compound, case, method, remark, ¹⁷O NMR quadrupolar coupling parameter C_Q [MHz]
amorphous phase of InGaZnO₄ (270 K/ps quench), "O atom (bonded to 2 In and 1 Zn at 2.01 to 2.05 Å), quenched, defect-free, sample ID 5", LAK on r2SCAN geometries, "such values missed their lab check; a learned potential made the glass; the sign means little, as η is near 1", -3.77